Calculated properties

(10-11) SrPtSbO6 surface in P312, #149, top layer O, then O and Pt | r²SCAN | E_vac − EF: 5.92 eV
MnNiP in P-62m, (11-21) surface, ending in NiP over Mn | r²SCAN | E_vac − EF: 4.57 eV
(210) Mg2NiRh5B2 surface in P4/mbm, #127, top layer Mg, then Mg and NiRh3 | r²SCAN | E_vac − EF: 4.11 eV
(10-11) SrMg2 Laves phase surface, top layer Sr, then Sr and Mg | r²SCAN | E_vac − EF: 2.67 eV
(100) T-Mg3Mn2Al18 surface, top layer 2 Al, then 4 Al (out of MgAl4) and 2 Al | r²SCAN | E_vac − EF: 4.37 eV
(11-21) ScRuGe surface in P-62m, #189, top layer 2 Ge, then 2 Sc | r²SCAN | E_vac − EF: 4.06 eV
ZrNi2Si2 in I4/mmm, (001) surface, ending in Si over 2 Ni | r²SCAN | E_vac − EF: 4.48 eV
BiMn(AsO4)2 in Imm2, (011) surface, ending in Mn over 2 O | r²SCAN | E_vac − EF: 6.87 eV
(10-1) KNbPdTe3 surface in P21/m, #11, top layer PdTe, then Te | r²SCAN+rVV10 | E_vac − EF: 4.06 eV
TiCu3 in Pmmn, (010) surface, ending in 2 Cu over TiCu | r²SCAN | E_vac − EF: 4.70 eV
NdMgSn in I4/mmm, (101) surface, ending in Nd over Sn | r²SCAN | E_vac − EF: 2.63 eV
(001) CaCu2P2 surface in I4/mmm, #139, top layer a half layer of Ca, then P | r²SCAN | E_vac − EF: 2.92 eV
(100) cobalt disilicide surface in Cmce, #64, top layer 2 Si, then Co | r²SCAN | E_vac − EF: 4.64 eV [experimental value: CoSi2 (Fm-3m): work function = 4.4 eV (approximate mid-value of reported values)]
Ba6In2O in Fm-3m, (111) surface, ending in Ba3In over O | r²SCAN | E_vac − EF: 2.78 eV
(111) CsCl-type LaZn surface, top layer Zn, then La | r²SCAN | E_vac − EF: 3.35 eV
(103) ytterbium dirhodium disilicide surface in I4/mmm, #139, top layer Rh, then Si | r²SCAN | E_vac − EF: 4.02 eV